The (110) face of full-Heusler Co$_2$FeSn (slab: large) was studied in RPBE, where its RPBE E$_{ad}$(CH$_3$) equals 0.73 eV.

Within RPBE, Ca$_2$In in Pnma is found to have a RPBE E$_{ad}$(CH$_3$) of 0.19 eV and a RPBE adsorption energy of H relative to that of CH$_3$ of -0.90 eV.